Calculated properties

compound, system, method, remark, result
OH-terminated amorphous SiO2 (4.1 OH nm⁻²), "reaction O-H* + Ru(EtCp)2 → O-Ru(EtCp)* + EtCpH (Ru(EtCp)2 = bis(ethylcyclopentadienyl)ruthenium) at a full inhibitor layer of tris(dimethylamino)(methyl)silane (bound by SiMe(NMe2)3 + H* → SiC5H15N2* + C2H7N; 1.4 per nm²), 1.45 nm² surface unit cell, gas-phase pressure of 10 Pa", transition-state theory on rev-vdW-DF2//r2SCAN+rVV10, not checked against measurements; one patch of a glass that a learned potential made; the slab has a lower form; with estimated vibrations, decadic logarithm of the rate constant for release of the gaseous product from the surface in s⁻¹ at 250 °C 7.4; log10 of the reactive sticking coefficient at 250 °C -24.6
OH-terminated amorphous HfO2 (6.7 OH nm⁻²), "reaction [C3H7O]* + HfCl4 → Cl* + [C3H7O]HfCl3 at a full inhibitor layer of isopropanol (bound by iPrOH + OH* → C3H7O* + H2O; 5.0 per nm²), 1.19 nm² surface unit cell, gas-phase pressure of 10 Pa", transition-state theory on HSE06-D3(BJ)//r2SCAN+rVV10, not checked against measurements; one patch of a glass that a learned potential made; other bonds change too; with estimated vibrations, decadic logarithm of the rate constant for release of the gaseous product from the surface in s⁻¹ at 250 °C 12.2